When Pt₃Pd₂In in Fddd ((001) biaxial strain, ε = -2%) is calculated with PET-OMAD-S (machine-learned potential), the atomic volume is 15.2 A^3/atom. We ran DFT-HSE06 on YSb₂ in P4/nmm and found that its average DOS within approximately ±0.4 eV of the Fermi level is 0.424 states/eV per atom. We ran DFT-PBEsol on Pt₂CoPdNi₄Si₄ in Amm2 and found that its average DOS within approximately ±0.4 eV of the Fermi level is 0.356 states/eV per atom. We ran DFT-HSE06 on Cu₂AlBS₄ in Fmm2 and found that its optical transition energy (median) is 7.572 eV and its total energy with respect to the I-4-ordered phase is 43.36 meV/atom. When MgSc₅Ni₃Au₃ in Imm2 is calculated with PET-OMat-S (machine-learned potential) (remark: without LO-TO splitting), the maximum zone-center phonon frequency (no LO-TO splitting) is 255 cm⁻¹. We ran PET-OMat-S (machine-learned potential) on Mo₃Rh₄Co in Cmm2 and found that its atomic volume is 14.3 A^3/atom. We ran Stillinger-Weber (force field) on Zn3Hg2S4Te in Imm2 (remark: without LO-TO splitting) and found that its maximum zone-center phonon frequency (no LO-TO splitting) is 442 cm⁻¹. We ran DFT-r2SCAN on AgCu₂S₂O₁₀ in C2/m (uniaxially strained by -3% along [010], zero transverse strain) and found that its reflectance (589 nm) is 12.57 %, its real part of the complex refractive index at 589 nm is 1.095, its k (589 nm) is 0.788, its real part of the complex refractive index at 193 nm is 1.779 and its k (193 nm) is 0.131. When TaIr₈ in I4/mmm is calculated with DFT-PBEsol, the atomic volume is 14.4 A^3/atom. We ran DFT-PBEsol on AgAuGa2Se4 in I-4 (+2.25% uniaxial strain along [100], other dimensions held) and found that its ΔE vs. the undeformed cell is 3.056 meV/atom and its uniaxial stress (tension positive) is 1.815 GPa. When Ta2FeSi2 in P4/mbm (at 4 GPa) is calculated with PET-OMat-S (machine-learned potential), the atomic volume is 14.0 A^3/atom. We ran DFT-r2SCAN on 15R-ZnS in R3m (+1.5% shear strain between [1-100] and [11-20]) and found that its me* is 0.20 m0. Experimentally, unstrained ZnS (hexagonal (C6v)) has an electron mass of 0.28 m_e (single crystal). We ran DFT (LDA) on Sr₃ZnSb₂O₉ in P-3m1 and found that its direction-averaged hole mass mh (harmonic mean) is 1.048 m0. When magnesium metasilicate post-perovskite in Cmcm (uniaxial strain ∥ [100]: +2.4%) is calculated with AK13 (remark: doubtful), the direction-averaged hole mass mh (harmonic mean) is 1.785 m0. We ran PBEsol+D3(BJ) on magnesium hexafluorostannate in P312 and found that its lowest optical-branch frequency at the BZ center (negative for an imaginary mode) is 127.7 cm⁻¹. We ran DFT-r2SCAN on Hf₃TiN₂ in Amm2 ((001) biaxial strain, ε = -1%) and found that its average DOS within approximately ±0.2 eV of the Fermi level is 0.407 states/eV per atom, its ΔE vs. the undeformed cell is 4.528 meV/atom and its half-trace of the in-plane stress tensor (compression negative) is -4.973 GPa. We ran DFT (LDA) on La₃Co₂NiSn₃ in P-62m and found that its calculated electronic band gap is 0.00 eV. We ran r2SCAN-L on Mg₂Ge₃ZnO₆ in Pm and found that its photon energy at which the absorption coefficient reaches 10 μm⁻¹ is 2.097 eV, its reflectance (589 nm) is 23.84 %, its real part of the complex refractive index at 589 nm is 2.814, its k (589 nm) is 0.484, its real part of the complex refractive index at 193 nm is 2.062 and its k (193 nm) is 1.389. We ran PBEsol+DMFT on Nb₂MoSe₄Te₂ in P3m1 and found that its highest long-lived on-site d-electron moment in the paramagnetic (PM) phase is 0.299 μB, its largest instantaneous d-electron local moment is 1.776 μB and its QP mass enhancement is 1.213. When Pd₈TeS in P-4 (applied [110]–[001] shear of +3%) is calculated with DFT-r2SCAN, the average nearest-neighbour interatomic distance is 2.428 Å, the shortest Pd nearest-neighbour distance is 2.380 Å and the longest center-to-vertex distance in the Pd coordination polyhedron is 2.572 Å. When ScV₂Ga₄ in I4/mmm is calculated with AM05, the average DOS within approximately ±0.2 eV of the Fermi level is 0.531 states/eV per atom. When europium hydride chloride in P4/nmm (uniaxial strain ∥ [110]: +0.5%) is calculated with DFT-PBEsol, the strain averaged over the two transverse directions is -0.137 %. We ran HLE17 on gamma-GaSe in R3m (+0.5% uniaxial strain along [11-20]) and found that its me* is 0.18 m0. In experiments on unstrained GaSe (phase not stated), the electron mass is 0.3 m_e (along c, direct-gap conduction band minimum). We ran DFT-HSE06 on CoRh in P4/nmm and found that its calculated electronic band gap is 0.00 eV.